Simulation summary

| crystal | system | functional | remark | nuclear quadrupole coupling constant C_Q of ¹⁷O [MHz] |
|---|---|---|---|---|
| amorphous InGaZnO₄ cooled from the melt at 3 K/ps | O atom (bonded to 1 In, 2 Ga and 1 Zn; 4.00 Å from the defect) at interstitial H (charge -1; as a hydroxyl; nearest metals Zn at 2.2 Å, In at 2.6 Å, Ga at 2.6 Å, In at 2.7 Å and In at 2.8 Å) | LAK on r2SCAN geometries | such values missed their lab check; a learned potential made the glass; metals trap two of the electrons, and in HSE06 such forms are almost never as stable as charge +1; includes a lasting rearrangement of the glass | -2.04 |